{"compound": "PrOCl", "space_group": "P4/nmm, No. 129", "method": "PBE0", "magnetic moment per atom [Bohr magnetons per atom]": 0.67}
{"compound": "Sn₂GaCuO₆", "space_group": "Pmm2, No. 25", "method": "r2SCAN", "magnetic moment per atom [Bohr magnetons per atom]": 0.02}
{"compound": "FePb2TaO6", "space_group": "Pmna", "method": "rSCAN", "remark": "not the ground state", "magnetic moment per atom [Bohr magnetons per atom]": 0.48}
{"compound": "NiAs-type CrTe", "space_group": "P6₃/mmc, No. 194", "system": "+2% uniaxial deformation along [112̄0], cell otherwise fixed", "method": "SCAN", "magnetic moment per atom [Bohr magnetons per atom]": 2.00, "expt.": "unstrained CrTe (hexagonal pyrrhotite structure, P63/mmc): saturation moment per atom 1.2 μB (0 K)"}
{"compound": "MgMnTe2", "space_group": "Cm", "system": "+2.25% uniaxial strain along [001]", "method": "PBEsol", "magnetic moment per atom [Bohr magnetons per atom]": 0.00}
{"compound": "CoCu", "space_group": "R-3m", "system": "+1.5% uniaxial strain along [11-20]", "method": "LDA", "magnetic moment per atom [Bohr magnetons per atom]": 0.77}
{"compound": "CrTiHfN3", "space_group": "P3m1", "system": "+1% biaxial strain in the (0001) plane", "method": "PBEsol", "magnetic moment per atom [Bohr magnetons per atom]": 0.33}
{"compound": "AlNiMnO₄", "space_group": "Imma, No. 74", "method": "PBE+U", "magnetic moment per atom [Bohr magnetons per atom]": 0.86}